{"compound": "La4As2SeS", "space_group": "Imma", "method": "r2SCAN+rVV10", "average volume of lanthanum atoms by Bader partitioning [Å3]": 23.0, "average volume of arsenic atoms by Bader partitioning [Å3]": 34.4, "average volume of selenium atoms by Bader partitioning [Å3]": 33.1, "average volume of sulfur atoms by Bader partitioning [Å3]": 30.4}